First-principles data

r2SCAN+rVV10//rev-vdW-DF2 gives H2/I-covered γ-TiAl(110) (Al-terminated, 7.3 I/nm²) (A = 1.37 nm²) (remark: the same calculation in rev-vdW-DF2 missed its lab check on clean surfaces; the surface itself rearranges; the layer rearranges into a lower form than its reference; an adsorbed state may be short-lived; the search may have missed a lower arrangement of the layer; may include a further rebuilding of the surface; the slab's lower magnetic state isn't used) an adsorption energy E_ads (negative = bound) of -0.04 eV and an E_ads − E_ads(clean surface), positive if weaker of 0.00 eV.

RPBE-D3//r2SCAN+rVV10 gives MeOH adsorbed on Ge(100)-(2×1), with one SH and one H on each dimer, and every SH on the same side of the row (coverage 0.78 per nm², intact) (remark: not checked against measurements) an adsorption energy (negative if bound) of -0.45 eV.